First-principles data

monoclinic Y2HfSnW2O12 in P2, no. 3, (001)-oriented surface; r²SCAN (remark: may be polar); specific surface energy: 0.8 J/m²
tetragonal BaIr2P4 in I4/mmm, no. 139, (211)-oriented surface; r²SCAN; specific surface energy: 0.7 J/m²
monoclinic Rb2NiTe2 in C2/m, no. 12, (110)-oriented surface, nonmagnetic calculation; r²SCAN+rVV10; specific surface energy: 0.3 J/m²
Lu2ReRu3 in P63/mmc, (10-10) surface; r²SCAN; specific surface energy: 2.2 J/m²